Computed values

Q: What does r2SCAN+rVV10 give for a 5-layer stack of H-MoTe2 in AbA BcB AbA BcB CaC stacking (stacking listed bottom to top, anions in uppercase) (remark: not checked against measurements)?
A: The Γ-point valence band edge referenced to the upper vacuum level is -5.053 eV, the fraction of the VBM state localized on layer 1 from the bottom is 2 %, the fraction of the VBM state localized on layer 2 from the bottom is 14 %, the fraction of the VBM state localized on layer 3 from the bottom is 28 %, the fraction of the VBM state localized on layer 4 from the bottom is 40 % and the fraction of the VBM state localized on layer 5 from the bottom is 15 %.

Task: estimate the optB86b-vdW result for a bilayer of WSiGeN4 (N-Si-N-W-N-Ge-N from the bottom) on WSiGeN4 (N-Ge-N-W-N-Si-N from the bottom) in AbBcBbA BaAcAaB stacking (stacking listed bottom to top, anions in uppercase) (remark: not checked against measurements).
Answer: valence-band maximum (VBM) vs. vacuum above the slab -5.631 eV and CBM vs. vacuum (top surface) -3.995 eV

Q: What does optB86b-vdW give for a bilayer of GaSe-type GaInS2 (S-Ga-In-S from the bottom) on PtSe2 in AbC BccB stacking (sites lettered from the bottom, anions in capitals, strained to a common lattice) (remark: not checked against measurements)?
A: The valence-band maximum (VBM) vs. vacuum above the slab is -6.084 eV and the CBM vs. vacuum (top surface) is -4.803 eV.

Task: estimate the rev-vdW-DF2 result for a PtSSe/PtS2 van der Waals bilayer in AbC BcA stacking, upper PtSSe layer with S facing PtS2, Se facing vacuum and Pt in between (stacking notation starts at the bottom, capitals mark anions, common in-plane lattice imposed on the layers) (remark: not checked against measurements).
Answer: valence-band maximum (VBM) vs. vacuum above the slab -5.347 eV and CBM vs. vacuum (top surface) -4.403 eV

Task: estimate the HSE06 on r2SCAN+rVV10 geometries result for a bilayer of HfSSe (S-Hf-Se from the bottom) on GaSe in AbbA BcA stacking (sites lettered from the bottom, anions in capitals, strained to a common lattice) (remark: not checked against measurements).
Answer: valence band edge vs. the vacuum level above the top surface (at 0.17 of the way along Γ→K) -6.314 eV, fraction of the VBM state localized on layer 1 from the bottom 88 %, fraction of the VBM state localized on layer 2 from the bottom 12 %, CBM at M vs. vacuum (top surface) -4.831 eV, layer-projected weight of the conduction band minimum (CBM) on layer 1 from the bottom 0.00 % and layer-projected weight of the conduction band minimum (CBM) on layer 2 from the bottom 100 %

Task: estimate the HSE06 on r2SCAN+rVV10 geometries result for a bilayer of GaSe-type Ga2SSe (S-Ga-Ga-Se from the bottom) on GaSe in AbbA BccB stacking (stacking notation starts at the bottom, capitals mark anions, common in-plane lattice imposed on the layers) (remark: not checked against measurements).
Answer: valence band edge vs. the vacuum level above the top surface (at 0.14 of the way along Γ→K) -5.945 eV, fraction of the VBM state localized on layer 1 from the bottom 63 %, fraction of the VBM state localized on layer 2 from the bottom 37 %, conduction band minimum at Γ relative to the top vacuum level -3.461 eV, layer-projected weight of the conduction band minimum (CBM) on layer 1 from the bottom 9 % and layer-projected weight of the conduction band minimum (CBM) on layer 2 from the bottom 91 %

Task: estimate the DFT-LDA result for a bilayer of BiTeBr (Te-Bi-Br from the bottom) in AbC BaC stacking (sites lettered from the bottom, anions in capitals) (remark: not checked against measurements).
Answer: valence-band maximum (VBM) vs. vacuum above the slab -6.550 eV and CBM vs. vacuum (top surface) -5.518 eV

Task: estimate the r2SCAN+rVV10 result for a ZrSSe/ZrSe2 van der Waals bilayer in AbC BcA stacking, upper ZrSSe layer with S facing ZrSe2, Se facing vacuum and Zr in between (stacking notation starts at the bottom, capitals mark anions, common in-plane lattice imposed on the layers) (remark: not checked against measurements).
Answer: Γ-point valence band edge referenced to the upper vacuum level -6.035 eV, fraction of the VBM state localized on layer 1 from the bottom 99 %, fraction of the VBM state localized on layer 2 from the bottom 1 %, CBM at M vs. vacuum (top surface) -5.382 eV, layer-projected weight of the conduction band minimum (CBM) on layer 1 from the bottom 72 % and layer-projected weight of the conduction band minimum (CBM) on layer 2 from the bottom 28 %

Q: What does DFT-LDA give for a 6-layer stack of BN in Ab Bc Ca Ab Ca Bc stacking (stacking listed bottom to top, anions in uppercase) (remark: not checked against measurements)?
A: The valence-band maximum (VBM) vs. vacuum above the slab is -5.989 eV and the CBM vs. vacuum (top surface) is -2.165 eV.

Task: estimate the PBEsol with spin-orbit coupling result for a single layer of SnS-type SiGeSeTe with Si and Te in the upper sublayer and Ge and Se in the lower sublayer (structural relaxation initialized in a polar state) (remark: not checked against measurements; another form is lower than the polar one).
Answer: valence band maximum relative to the vacuum above, at 0.75 of the way from Γ to X -3.832 eV and conduction band minimum relative to the vacuum above (at 0.15 of the way from X to S) -3.621 eV

Task: estimate the rev-vdW-DF2 result for a bilayer of α-In2Se3-type Ga2Te3 (fourfold side up) on α-In2Se3-type Ga2Te3 (fourfold side down) in AbBcA CaBbC stacking (stacking listed bottom to top, anions in uppercase) (remark: not checked against measurements; rough, as the gap is nearly or fully closed; a layer's own planes slip at some shifts, so it may keep its form only by symmetry).
Answer: valence-band maximum (VBM) vs. vacuum above the slab -4.511 eV and CBM vs. vacuum (top surface) -4.674 eV

Q: What does rev-vdW-DF2 with spin-orbit coupling give for a bilayer of GaSe-type In2SeTe (Se-In-In-Te from the bottom) in AbbA BccB stacking (sites lettered from the bottom, anions in capitals) (remark: not checked against measurements)?
A: The Γ-point valence band edge referenced to the upper vacuum level is -5.030 eV, the fraction of the VBM state localized on layer 1 from the bottom is 99 %, the fraction of the VBM state localized on layer 2 from the bottom is 1 %, the conduction band minimum at Γ relative to the top vacuum level is -4.522 eV, the layer-projected weight of the conduction band minimum (CBM) on layer 1 from the bottom is 36 % and the layer-projected weight of the conduction band minimum (CBM) on layer 2 from the bottom is 64 %.

Q: What does optB86b-vdW give for a bilayer of GaSe-type Ga2SSe (Se-Ga-Ga-S from the bottom) on PtSe2 in AbC AccA stacking (stacking notation starts at the bottom, capitals mark anions, common in-plane lattice imposed on the layers) (remark: not checked against measurements)?
A: The valence-band maximum (VBM) vs. vacuum above the slab is -5.660 eV and the CBM vs. vacuum (top surface) is -4.474 eV.

Task: estimate the rev-vdW-DF2 result for a two-layer SnSSe on HfSe2 heterostructure in the AbC BaC stacking, with Se-Sn-S sequence from the bottom in the top layer (stacking notation starts at the bottom, capitals mark anions, common in-plane lattice imposed on the layers) (remark: not checked against measurements).
Answer: valence-band maximum (VBM) vs. vacuum above the slab -6.098 eV and CBM vs. vacuum (top surface) -5.713 eV

Task: estimate the r2SCAN+rVV10 result for a 5-layer stack of InSe in AbbA BccB CaaC BccB AbbA stacking (stacking listed bottom to top, anions in uppercase) (remark: not checked against measurements).
Answer: valence band edge vs. the vacuum level above the top surface (at 0.11 of the way along Γ→K) -5.676 eV, fraction of the VBM state localized on layer 1 from the bottom 10 %, fraction of the VBM state localized on layer 2 from the bottom 25 %, fraction of the VBM state localized on layer 3 from the bottom 32 %, fraction of the VBM state localized on layer 4 from the bottom 25 % and fraction of the VBM state localized on layer 5 from the bottom 10 %

Task: estimate the DFT-LDA result for a bilayer of H-MoSeTe (Se-Mo-Te from the bottom) in AbA CaC stacking (stacking listed bottom to top, anions in uppercase) (remark: not checked against measurements).
Answer: valence-band maximum (VBM) vs. vacuum above the slab -4.444 eV and CBM vs. vacuum (top surface) -3.680 eV